{"compound": "Li2Mn(SO4)2·2H2O", "space_group": "P21/c", "method": "r2SCAN+U+rVV10", "formation energy from the elements [eV atom⁻¹]": -1.70}
{"compound": "sodium aluminium hydride", "space_group": "Cmcm", "method": "r2SCAN meta-GGA", "formation energy from the elements [eV atom⁻¹]": -0.19, "experiment": "NaAlH4 (I41/a): formation enthalpy -27 kcal/mol (298 K)"}
{"compound": "Sr3Mg7Ge4", "space_group": "C2/m", "method": "r2SCAN meta-GGA", "dNN(Mg–Ge) [Å]": 2.74, "dNN(Sr–Ge) [Å]": 3.28}
{"compound": "Ta4Nb3Au2", "space_group": "C2/m", "method": "r2SCAN meta-GGA", "ħω_p (intraband, unscreened) [eV]": 3.41, "smallest eigenvalue of the unscreened plasma frequency tensor [eV]": 3.06, "energy of the lowest plasmon mode [eV]": 16.23, "LSPR quality factor −ε′/ε″ (λ = 633 nm)": 0.20, "solar absorptance of an opaque sample [%]": 35, "luminous transmittance of a 10 nm thick film [%]": 19}